First-principles data

Rh adatom on the (111) surface of fcc Rh, ideal cut | PBEsol (remark: not checked against measurements) | formation energy with respect to the bulk: 1.66 eV
CH adsorbed on Al/Sc-terminated Al3Sc(111) precovered with 13.8 N per nm², 1.16 nm² cell | rev-vdW-DF2 (remark: this method missed its lab check on clean surfaces; the surface itself rearranges; the layer rearranges into a higher form than its reference, and a lower one may exist; an adsorbed state may be short-lived; the layer has a lower arrangement that the search missed; the layer is metastable) | formation energy referenced to gas-phase CH4 and H2: 0.86 eV | shift in adsorption energy vs. the clean surface (positive if weaker): -0.44 eV
N on O's site in amorphous In-Ga-Zn oxide (In:Ga:Zn = 1:3:2), at an O site originally bonded to Ga at 1.82 Å, Ga at 1.83 Å, Zn at 1.99 Å, Fermi level at the conduction band minimum, against ½N2 and ½O2 | HISS (remark: a learned potential made the glass; not checked against measurements, and a related check on crystals missed; a single hole may be bound too weakly; one site in one model) | formation energy at charge 0: 4.79 eV
SiF* on Si-terminated t-WSi2(112) | optB88-vdW//rev-vdW-DF2 (remark: the same calculation in rev-vdW-DF2 missed its lab check; the surface itself rearranges) | E_form (ref. HF(g), SiH4(g), H2(g)): -1.18 eV
single N-for-O substitution in an amorphous oxide with cation composition In:Ga:Zn = 3:1:2, at an O site originally bonded to In at 2.08 Å, In at 2.09 Å, In at 2.12 Å, Fermi level at the conduction band minimum, against ½N2 and ½O2 | HSE06 (remark: a learned potential made the glass; not checked against measurements, and a related check on crystals missed; a single hole may be bound too weakly; one site in one model) | formation energy at charge 0: 4.51 eV
one N atom replacing one O atom in amorphous In-Ga oxide (In:Ga atomic ratio 1:5), at an O site originally bonded to Ga at 1.87 Å, Ga at 1.89 Å, In at 2.13 Å, Fermi level at the conduction band minimum, against ½N2 and ½O2 | HSE06 (relaxed in HSE06) (remark: a learned potential made the glass; not checked against measurements, and a related check on crystals missed; one site in one model) | formation energy at charge +1: 5.59 eV | formation energy at charge 0: 4.57 eV | formation energy at charge -1: 3.30 eV
Cp adsorbed on Ir(111) precovered with 5.8 O per nm², 1.03 nm² cell | r2SCAN+rVV10//rev-vdW-DF2 (remark: the same calculation in rev-vdW-DF2 missed its lab check on clean surfaces) | formation energy referenced to gas-phase CH4 and H2: 4.34 eV | shift in adsorption energy vs. the clean surface (positive if weaker): 0.29 eV
N on O's site in amorphous Ga-Zn oxide (Ga:Zn = 1:1), at an O site originally bonded to Ga at 1.91 Å, Zn at 1.98 Å, Zn at 2.00 Å, Zn at 2.02 Å, Fermi level at the conduction band minimum, against ½N2 and ½O2 | HISS (remark: a learned potential made the glass; not checked against measurements, and a related check on crystals missed; one site in one model) | formation energy at charge +1: 6.06 eV | formation energy at charge -1: 3.65 eV
Mo(N(CH3)2)* on Mo(321) | optB88-vdW//rev-vdW-DF2 (remark: the same calculation in rev-vdW-DF2 missed its lab check) | formation energy referenced to solid Mo and gas-phase CH4, NH3 and H2: 0.83 eV
OH adsorbate on the NiAl(110) slab with mixed Al–Ni termination and a pre-existing O adlayer of 10.7 atoms/nm², 0.94 nm² cell | optB88-vdW//rev-vdW-DF2 (remark: the same calculation in rev-vdW-DF2 missed its lab check on clean surfaces; the surface itself rearranges; an adsorbed state may be short-lived) | formation energy referenced to gas-phase H2O and H2: -1.29 eV | shift in adsorption energy vs. the clean surface (positive if weaker): -0.48 eV
substitutional F at the O site in amorphous Ga2O3, at an O site originally bonded to Ga at 1.84 Å, Ga at 1.84 Å, Ga at 1.91 Å, Fermi level at the conduction band minimum, against ½F2 and ½O2 | DD-PBE0 (remark: a learned potential made the glass; not checked against measurements; one site in one model; may include the glass's own relaxation; the ion has left its site, so it's more like an interstitial near a neutral vacancy) | formation energy at charge -1: -0.09 eV
SiHSiH_ads on ruthenium (10-11) | rev-vdW-DF2 (remark: this method missed its lab check; an adsorbate has partly split) | formation energy referenced to gas-phase SiH4 and H2: -4.75 eV
molecular O2 at an interstitial site in a-In-Ga-O (In:Ga atomic ratio 1:1), mean over sites beside voids, Fermi level at the conduction band minimum, against O2 gas | HISS (remark: a learned potential made the glass; not checked against measurements, and a related check on crystals missed; without dispersion) | formation energy at charge 0: 1.18 eV | formation energy at charge -1: 0.02 eV | formation energy at charge -2: -0.86 eV
N vacancy near the interface of Si3N4 deposited on the polar faces of GaN, 3.7 Å into the amorphous Si3N4 from interface 1, the Ga face, (0001), of GaN against Si3N4, at a site bonded to 3 Si, Fermi level at the VBM of GaN, against N2 molecules | HSE06 (remark: one site in one model; the defect moves or rebonds away from this site; includes a wider rearrangement of the stack; not checked against measurements) | formation energy of the defect with charge q = -1: 3.08 eV
SiHN(CH3)2 adsorbed on the Si-terminated NbSi2(10-12) surface | optB88-vdW//rev-vdW-DF2 (remark: the same calculation in rev-vdW-DF2 missed its lab check) | E_form using CH4, NH3, SiH4 and H2 gases as references: 0.30 eV
CHCHCHCHCHO_ads on nickel (111) | rev-vdW-DF2 (remark: this method missed its lab check) | E_form (ref. CH4(g), H2O(g), H2(g)): 4.95 eV